HISS run on one H substituting for O in amorphous In-Hf-Zn oxide (In:Hf:Zn = 3:1:2), average over sites (remark: a learned potential made the glass; not checked against measurements; some of its traps are shallow in r2SCAN, and may ionise in a larger cell; at some sites another trap is over 1 eV lower) finished: transition level below conduction band (+1/-1) = -0.15 eV, transition level below conduction band (+1/-1, after any downhill hop at each charge) = -0.26 eV